Simulation summary

Within GGA-PBEsol, the band of the bend of OH bonded to Hf and Sn (mixed with the Sn-O stretch of OH bonded to Hf and Sn; the lower in wavenumber of 2 such; one mode per cell) at the reacting site after the step Sn-O-H* + HfCl4 → Sn-O-HfCl3* + HCl (earlier: SnCl4 binds at O-H and loses Cl as HCl, then H2O replaces the grafted group's Cl with OH, releasing HCl (three times)) on α-cristobalite SiO2(101) with 4.9 single silanols per nm² (1.6 nm² cell) (remark: not checked against measurements; the product may have lower forms; less sure, as it couples to atoms that were held) is found to have an infrared intensity (per cell, field normal to the surface) of 51 km/mol.